Within transition-state theory on optB88-vdW//r2SCAN+rVV10, (ethylcyclopentadienyl)(pyrrolyl)ruthenium adsorbed on a full inhibitor layer of acetylacetone (enol) (bound by Hacac + NH2* → C5H7O2* + NH3; 3.4 per nm²), less one molecule per cell, on amorphous Si3N4 with 4.3 NH2 and 4.3 NH per nm² (1.16 nm² cell) (remark: not checked against measurements; one patch of a glass that a learned potential made; the slab has a lower form; with estimated vibrations) is found to have a Arrhenius activation energy of molecular desorption (250 °C) of 0.96 eV, a log10 of the rate constant of molecular desorption in s⁻¹ (150 °C) of 6.5, a log10 of the rate constant of molecular desorption in s⁻¹ (250 °C) of 8.7 and a log10 of the rate constant of molecular desorption in s⁻¹ (350 °C) of 10.2.
(1-ethyl-1,4-cyclohexadiene)(ethylbenzene)ruthenium adsorbed on methylated a-SiO₂ slab modeling SiOCH, bearing 2.8 Si-CH₃ groups and 1.4 OH groups per nm² (simulation cell cross-section 1.45 nm²) was studied in transition-state theory on HSE06-D3(BJ)//r2SCAN+rVV10 (remark: not checked against measurements; one patch of a glass that a learned potential made; the slab may have a lower form), where its Arrhenius activation energy of molecular desorption (250 °C) equals 0.88 eV, its log10 of the rate constant of molecular desorption in s⁻¹ (150 °C) equals 7.9, its log10 of the rate constant of molecular desorption in s⁻¹ (250 °C) equals 9.9, its log10 of the rate constant of molecular desorption in s⁻¹ (350 °C) equals 11.2 and its log10 of the rate constant of molecular desorption in s⁻¹ (450 °C) equals 12.2.